Crystal	Space group	Theory	Remark	Result
Zn2AgCsCl6	No. 15	r²SCAN+rVV10	-	me* (DOS) 0.40 m0; NC (300 K) 6.3e+18 cm^-3; energy separation to the next conduction band 1.32 eV; mh 17 m0; m*_DOS,h 14 m0; VB effective density of states at 300 K 1.3e+21 cm^-3
SnSc5Te5	No. 12	r²SCAN+rVV10	-	elastic constant C11 110 GPa; elastic constant C12 18.8 GPa; elastic constant C13 34.8 GPa; elastic constant C22 146 GPa; elastic constant C23 19.3 GPa; elastic constant C33 112 GPa
SnAuYS3	No. 62	r²SCAN	-	mean Bader atomic volume of yttrium 14.6 Å^3; mean Bader atomic volume of gold 26.0 Å^3; mean Bader atomic volume of tin 22.1 Å^3; mean Bader atomic volume of sulfur 28.1 Å^3
Cu4Sc2YSi4	No. 71	r²SCAN	-	bulk resistivity times mean free path along the axis where the product is largest 46.6 ×10⁻¹⁶ Ω m²
Mg3Sc	No. 194	r²SCAN	-	colour parameter L* 81; CIE a* 4; yellowness (b*) 6; C* (CIELAB color) 7
Cs3Ce2NpTe6	C2/m	r²SCAN+rVV10	-	cell volume per atom 41.8 Å^3/atom
K2CrCl6	Fm-3m	r²SCAN+U+rVV10	-	magnetic polarization J 0.11 T; spin polarisation at the Fermi level 58 %
GaIr4Mn3	No. 47	r²SCAN	-	cell volume per atom 13.9 Å^3/atom
MnZnF4	No. 14	r²SCAN+U	-	hole mass 4° off [10−1] 12 m0; hole effective mass along the b axis 17 m0
Pt3Yb5	No. 193	r²SCAN	-	modulus of rigidity 31.8 GPa; Young modulus 82.6 GPa; Poisson ratio 0.30; theoretical density 12.8 g/cm³; bulk modulus 66.4 GPa; universal anisotropy 0.19
Sr2NBr	No. 166	r²SCAN	-	elastic constant C11 96.3 GPa; elastic constant C12 30.8 GPa; elastic constant C13 26.6 GPa; elastic constant C33 91.3 GPa; elastic constant C44 28.8 GPa; elastic constant C14 6.5 GPa
SmBr3	No. 63	HSE	4f levels left out	calculated Eg^dir 3.90 eV